| crystal | system | method | remark | activation barrier (from the adsorbed state) [eV] | transition-state energy (relative to the separated reactants) [eV] |
|---|---|---|---|---|---|
| dried a-SiO2 with strained, exposed Si sites and 1.4 free OH/nm² | reaction O-H* + SiHCl3 → O-SiHCl2* + HCl, surface cell area 1.45 nm² | rev-vdW-DF2//r²SCAN+rVV10 | r2SCAN+rVV10 missed its lab check on barriers; a higher saddle may lie on the way; one patch of a glass that a learned potential made; the slab has a lower form | 0.89 | 0.38 |